Simulation summary

| crystal | symmetry | method | G_H [GPa] | VRH Young's modulus [GPa] | VRH Poisson's ratio | Vickers hardness (empirical model) [GPa] | polycrystalline longitudinal sound velocity [km s⁻¹] | transverse sound velocity v_t of the polycrystalline aggregate [km s⁻¹] |
|---|---|---|---|---|---|---|---|---|
| monoclinic In₆SbAs₄P | Cm, #8 | r²SCAN | 27.79 | 71.56 | 0.288 | 4.196 | 4.140 | 2.260 |